Calculated properties

compound; symmetry; functional; result
In2UMoO8; Cmmm; r2SCAN+U; "electron density of states mass 20 m_e; effective density of conduction states at 300 K 2.3e+21 per cm³; distance to the next conduction band of its spin 0.07 eV; hole mass 5.7 m_e; hole density of states mass 4.7 m_e; effective density of valence states at 300 K 2.6e+20 per cm³"
K₂GeSe₂S; C2/m, No. 12; r2SCAN+rVV10; "energy above hull 1 meV/atom; cohesive energy 3.44 eV/atom; density 3.16 g/cm³"
YLa₃Ge₂C; Immm, No. 71; r²SCAN; "sunlight absorbed by an opaque piece 55 %; daylight through a 10 nm film 34 %; width of hyperbolic range 0.00 eV; mean interband ε2 from 800 to 2500 nm 20"
ZnCu₃Sr₂As₄; P4̄m2, No. 115; r²SCAN; mean interband ε2 from 800 to 2500 nm 7.8
gillespite II (FeBaSi₄O₁₀); -; r2SCAN+U; "field gradient Vzz (Ba) 13.7 ×10²¹ V/m²; field gradient's asymmetry (Ba) 0.86; quadrupole coupling size (Ba) 78.1 MHz; highest NQR line (Ba) 43.6 MHz; field gradient Vzz (Fe) 2.95 ×10²¹ V/m²; field gradient's asymmetry (Fe) 0.09"
NiCoHfMg; F4̄3m, No. 216; r²SCAN; net magnetic moment 0.00 μB per atom
YCrW2O8; P2/c; HSE06; "sizes of the largest moments within atomic spheres (Cr) 2.59 μB; sizes of the largest moments within atomic spheres (W) 0.39 μB"
AlZnAu₆Sr₂; C2/m, No. 12; r²SCAN; "electrons per atom (filled shells, Au 5d) 9.8; band centre from the Fermi level (filled shells, Au 5d) -4.78 eV; electrons per atom (filled shells, Zn 3d) 10; band centre from the Fermi level (filled shells, Zn 3d) -7.64 eV; electrons per atom (filled shells, Al 3p) 2.7; band centre from the Fermi level (filled shells, Al 3p) -3.46 eV"